Simulation summary

ordered Mg0.125Cd0.875Se0.75Te0.25 (space group C2) was studied in r2SCAN, where its unit-cell parameter a equals 13.89 Å, its unit-cell edge length b equals 6.216 Å and its cell parameter along the c axis equals 12.41 Å.
A Ga-for-Zn substitution (GaZn) in ordered Mg0.5Zn0.5Sc (space group P4mm) (site fraction 1/8) was studied in r2SCAN, where its unit-cell parameter a equals 3.159 Å, its cell parameter along the c axis equals 8.454 Å, its mean dopant-site bond length (CN = 12) equals 2.976 Å and its relative change in volume per atom equals 0.038 %.